Q: What does PET-OMat-S (machine-learned potential) give for MoReGaC (#164) (on the lattice of MoMnGaC)?
A: The polycrystalline shear modulus in the Voigt-Reuss-Hill approximation is 90.40 GPa, the Young's modulus (Voigt–Reuss–Hill average) is 244.2 GPa, the elastic modulus C<sub>11</sub> is 334.9 GPa, the elastic modulus C<sub>12</sub> is 193.4 GPa, the elastic modulus C<sub>13</sub> is 264.6 GPa and the elastic modulus C<sub>33</sub> is 421.2 GPa.

Q: What does r2SCAN+D3(BJ) give for S (#15) (+0.75% biaxial strain in the (100) plane)?
A: The average electron effective mass is 0.81 mₑ.

Task: estimate the HSE06+D3(BJ) result for C22H8NiO6S12 (P21/c) (at 1.5 GPa).
Answer: calculated E<sub>gap</sub> 0.84 eV

Task: estimate the optB86b-vdW result for CaLaAuCu (#216).
Answer: V/N 23.8 Å^3/atom

Task: estimate the BEEF-vdW result for RhSBr (#156).
Answer: V/N 22.7 Å^3/atom

Task: estimate the PBEsol result for BaPbSn<sub>2</sub>O<sub>6</sub> (#38) (-0.5% biaxial strain in the (001) plane) (remark: doubtful).
Answer: hole effective mass m<sub>h</sub>* harmonically averaged over directions 1.358 mₑ

Q: What does HSE06 give for Co<sub>3</sub>Ni<sub>2</sub> (#166)?
A: The V/N is 11.3 Å^3/atom.

Q: What does rVV10 give for CH<sub>3</sub>Cl (#14)?
A: The unit-cell parameter b is 8.567 Å, the lattice constant c is 7.270 Å, the theoretical density is 1.385 g cm⁻³, the mean nearest-neighbour distance is 1.236 Å and the interaxial angle β in the conventional cell is 109.4 °.